formula; symmetry; case; theory; dimensionless figure of merit at room temperature, optimised over hole concentration, using the computed phonon thermal conductivity
Sc₂GeTe₄; C2/m; temperature: 300, bands: hse06, carriers: holes, doping: 19; derived from AMSET without the carriers' screening of phonons (r²SCAN's bands fitted to HSE06's, with spin-orbit coupling), and from the phonons' Boltzmann equation (r²SCAN+rVV10); 0.2239
Ni₃Nb₂Se₈; Pbam; -; derived from AMSET without the carriers' screening of phonons (r²SCAN's bands fitted to HSE06's, with spin-orbit coupling), and from the phonons' Boltzmann equation (r²SCAN); 0.1055
Bi₂OSe₂; P4/nmm; -; derived from AMSET without the carriers' screening of phonons (r²SCAN's bands fitted to HSE06's, with spin-orbit coupling), and from the phonons' Boltzmann equation (r²SCAN+rVV10); 0.207
Pt₃Ta₂Se₈; Pbam; -; derived from AMSET without the carriers' screening of phonons (r²SCAN's bands fitted to HSE06's, with spin-orbit coupling), and from the phonons' Boltzmann equation (r²SCAN); 0.032
olivine-type Mg₂GeS₄; -; -; derived from AMSET without the carriers' screening of phonons (r²SCAN's bands fitted to HSE06's, with spin-orbit coupling), and from the phonons' Boltzmann equation (r²SCAN+rVV10); 0.0222
CdCu₂SiSe₃S; Cm; -; derived from AMSET without the carriers' screening of phonons (r²SCAN's bands fitted to HSE06's, with spin-orbit coupling), and from the phonons' Boltzmann equation (r²SCAN); 0.077
InBiTe; Pnma; -; derived from AMSET without the carriers' screening of phonons (r²SCAN's bands fitted to HSE06's, with spin-orbit coupling), and from the phonons' Boltzmann equation (r²SCAN+rVV10); 0.1119